First-principles data

| Crystal | Space group | System | Method | Remark | Mean electron effective mass [electron masses] | observed |
|---|---|---|---|---|---|---|
| PbMgSe2 | Cm | - | DFT-r2SCAN | - | 0.23 | - |
| triclinic C₁₀H₅ClO₃ | No. 2 | under 6 GPa | rVV10 | - | 2.60 | - |
| tetragonal CO₂ | No. 136 | under 1 GPa | DFT (LDA) | - | 2.47 | - |
| triclinic TeBr | No. 2 | - | r²SCAN+SOC | - | 0.34 | - |
| trigonal RbLiPtF₆ | No. 163 | - | HSEsol+SOC | doubtful | 6.12 | - |
| hexagonal TiO₂ | No. 180 | - | DFT-PBEsol | - | 1.15 | TiO2 (anatase, I41/amd): electron mass 1 m_e (approximate) |
| rhombohedral CsBrF₂ | No. 166 | - | vdW-DF-cx | - | 1.36 | - |
| monoclinic PbRuO₃ | No. 11 | under 6 GPa | rVV10 | doubtful: the gap is so narrow that the bands may be inverted | 2.86 | - |